amorphous quaternary In-Mg-Zn-O oxide, In:Mg:Zn = 3:1:2 by atom count by DD-RSH-CAM (Thomas-Fermi range) (remark: a learned potential made the glass; this method's gaps are too wide, to judge by measurements; larger cells give narrower gaps) => calculated gap with tail states 3.70 eV